V₂Pd [Cmmm, no. 65]
functional: MEAM (force field)
remark: doubtful: it relaxed to a cell whose proportions differ from the given one's by over 8%
frequency of the highest optical mode at Γ in the computed cell: 393.8 cm^-1

CuCdGaS₃ [Cm, no. 8], P1 order with 57% unlike pairs
functional: PBEsol
frequency of the highest optical mode at Γ in the computed cell: 362.6 cm^-1
energy per atom referenced to the Cm atomic arrangement: 13.26 meV per atom

HfPtCuIn [P4222]
functional: PET-OMat-S (machine-learned potential)
frequency of the highest optical mode at Γ in the computed cell: 188.6 cm^-1
energy per atom referenced to the F4̄3m atomic arrangement: 101.0 meV per atom

USn₃ [P4/mmm, no. 123]
functional: MACE-MPA-0 (machine-learned potential)
frequency of the highest optical mode at Γ in the computed cell: 136.9 cm^-1